tetragonal ordered Sc<sub>0.6</sub>In<sub>0.4</sub>N (110) surface [I4/mmm], 9.1 Å slab | LDA | calculated minimum direct band gap 0.781 eV
monoclinic NiCoSi<sub>2</sub> [P2<sub>1</sub>], neutral antisite nickel on the cobalt sublattice (NiCo), 32-atom supercell, referenced to the pure elements | r2SCAN (remark: doubtful: it includes the strain energy of another functional's geometry) | energy of formation 0.1 eV
orthorhombic Mo<sub>2</sub>TiSi<sub>6</sub> [C222], neutral boron interstitial (B<sub>i</sub>), 36-atom supercell, referenced to the pure elements | PBE | energy of formation 1.6 eV
orthorhombic AlNi<sub>2</sub>Y<sub>2</sub> [Immm] | AM05 | electronic density of states near the Fermi level (within about 0.2 eV) 0.725 states/eV per atom